At the PBE+D3(BJ) level, a neutral vacancy on the Cu sublattice (V<sub>Cu</sub>) in CuNaO [I4/mmm, no. 139] (36-atom cell, from the pure elements) (remark: doubtful: it includes the strain energy of another functional's geometry) shows a formation energy of 1.32 eV.